Calculated properties

compound & space group & case & method & remark & f component of the site's PAW-sphere spin magnetisation [electrons] \\
\hline
HfZrO4 & Pc & Sc on Hf's site next to Sr on Hf's site, polar orthorhombic phase, Hf and Zr in alternate (001) planes, charge 0, spin 1/2, about C1 symmetry, nucleus: Zr with 7 O at 2.01 to 2.29 Å, 4.04 Å from the atom with the most spin & DFT-HSE06 & a lower, rearranged state exists & 0.001 \\